Calculated properties

## CH3 loss from SiH(CH3)3* to give SiH(CH3)2* and CH3* on Mo(110) with a pre-existing adlayer of 7.1 CH3 per nm², 1.12 nm² cell
harmonic transition-state theory on optB88-vdW//rev-vdW-DF2 results
remark: the same calculation in rev-vdW-DF2 missed its lab check on clean surfaces' barriers; the layer rearranges into a higher form than its reference, and a lower one may exist; only an estimate, as no saddle converged; may be too fast, as any rise to the separated fragments isn't counted
log10 of the forward rate constant in s⁻¹ at 200 °C: -15.0
log10 of the forward rate constant in s⁻¹ at 300 °C: -10.7
log10 of the forward rate constant in s⁻¹ at 400 °C: -7.7
base-10 logarithm of the reaction probability per incident gas molecule at 300 °C, if not blocked by the layer: -22.8

## the reaction H2* → 2 H* on Ir(111) precovered with 2.9 PF3 per nm², 1.03 nm² cell
harmonic transition-state theory on optB88-vdW//rev-vdW-DF2 results
remark: the same calculation in rev-vdW-DF2 missed its lab check on clean surfaces' barriers; a stray imaginary mode, so a lower structure may lie near; the saddle is mainly another motion than the bond's breaking
log10 of the forward rate constant in s⁻¹ at 200 °C: 10.4
log10 of the forward rate constant in s⁻¹ at 300 °C: 10.7
log10 of the forward rate constant in s⁻¹ at 400 °C: 10.9
log10 of the reverse reaction rate per site in s⁻¹ at unit coverages and 300 °C: 6.6
base-10 logarithm of the reaction probability per incident gas molecule at 300 °C, if not blocked by the layer: -0.6

## Al(N(CH3)2)Br(ads) → AlBr(ads) + N(CH3)2(ads) on D0₂₃ ZrAl3(110) (Al-terminated)
harmonic transition-state theory on optB88-vdW//rev-vdW-DF2 results
remark: the same calculation in rev-vdW-DF2 missed its lab check on barriers
log10 of the forward rate constant in s⁻¹ at 200 °C: 4.0
log10 of the forward rate constant in s⁻¹ at 300 °C: 5.7
log10 of the forward rate constant in s⁻¹ at 400 °C: 6.8
log10 of the reverse reaction rate per site in s⁻¹ at unit coverages and 300 °C: 7.2

## H loss from SiH3CH3* to form SiH2CH3* and H* on the Si-terminated (111) facet of C54-type TiSi2 already bearing 15.4 F adatoms per nm², 1.36 nm² cell
harmonic transition-state theory on r2SCAN+rVV10//rev-vdW-DF2 results
remark: the same calculation in rev-vdW-DF2 missed its lab check on clean surfaces' barriers; the surface itself rearranges; the layer rearranges into a lower form than its reference; the layer has a lower arrangement that the search missed; counts from the reactant's rearranged layer; the top may be too high, as its layer is in a higher form than the reactant's; may include a further rebuilding of the surface
log10 of the forward rate constant in s⁻¹ at 200 °C: -11.6
log10 of the forward rate constant in s⁻¹ at 300 °C: -7.7
log10 of the forward rate constant in s⁻¹ at 400 °C: -5.0

## the reaction Cu(P(CH3)3)(Cp)* → Cu(Cp)* + P(CH3)3* on Al/Cu-terminated η2-CuAl(001) (axes b < c < a)
harmonic transition-state theory on r2SCAN+rVV10//rev-vdW-DF2 results
remark: the same calculation in rev-vdW-DF2 missed its lab check on barriers
log10 of the forward rate constant in s⁻¹ at 200 °C: 10.8
log10 of the forward rate constant in s⁻¹ at 300 °C: 11.1
log10 of the forward rate constant in s⁻¹ at 400 °C: 11.3
log10 of the reverse reaction rate per site in s⁻¹ at unit coverages and 300 °C: 4.4
log10 of the reaction probability per gas-surface collision at 300 °C: 0.0

## the reaction CHCHCCHCHC* → CHCHCCHCH* + C* on Rh(100)
harmonic transition-state theory on optB88-vdW//rev-vdW-DF2 results
remark: the same calculation in rev-vdW-DF2 missed its lab check on barriers
log10 of the forward rate constant in s⁻¹ at 200 °C: 4.8
log10 of the forward rate constant in s⁻¹ at 300 °C: 6.2
log10 of the forward rate constant in s⁻¹ at 400 °C: 7.3
log10 of the reverse reaction rate per site in s⁻¹ at unit coverages and 300 °C: 0.3

## reaction Ru(acac)3* → Ru(acac)2* + acac* on Al-terminated RuAl(100) precovered with 1.9 CH3CH(CH2)CH3 per nm², 1.61 nm² cell, acac: acetylacetonate
harmonic transition-state theory on r2SCAN+rVV10//rev-vdW-DF2 results
remark: the same calculation in rev-vdW-DF2 missed its lab check on clean surfaces' barriers; a lower path may have been missed; no saddle, and the path may rise further; may be too fast, as any rise to the separated fragments isn't counted
log10 of the forward rate constant in s⁻¹ at 200 °C: 6.2
log10 of the forward rate constant in s⁻¹ at 300 °C: 7.4
log10 of the forward rate constant in s⁻¹ at 400 °C: 8.4

## the reaction CF2O* → CF2* + O* on Pt(111)
harmonic transition-state theory on rev-vdW-DF2 results
remark: this method missed its lab check on barriers
log10 of the forward rate constant in s⁻¹ at 200 °C: -3.6
log10 of the forward rate constant in s⁻¹ at 300 °C: -1.0
log10 of the forward rate constant in s⁻¹ at 400 °C: 0.7
log10 of the reverse reaction rate per site in s⁻¹ at unit coverages and 300 °C: 4.9
log10 of the reaction probability per gas-surface collision at 300 °C: -14.5